First-principles data

Crystal  Space group  System  Functional  d<sub>min</sub>(O-W) [Å]  O–vacancy distance (vacancy on the nearest ideal W site) [Å]
W  Im-3m  O trapped at a vacancy, O next to 5 W  r2SCAN  2.06  1.27